Computed values

formula & system & functional & remark & Mo 3d5/2 XPS peak position on a Fermi-referenced binding-energy scale calibrated with one measured line [eV] & binding energy offset of the molybdenum 3d5/2 photoemission peak from the substrate's own peak [eV] \\
\hline
bare (110)-oriented molybdenum surface & surface Mo atom (bonded to 10 Mo, and to F of the adsorbate; 0.1 Å above the adsorbate-free surface's top heavy atom; one of 5 alike) beside reacted SiF4 (split into F3Si (on Mo) and F (on Mo)), surface coverage 0.89 nm⁻² & RPBE ΔSCF on r2SCAN+rVV10 geometries & its lab check passed, but had no case like this; other products may be lower & 227.82 & -0.08 \\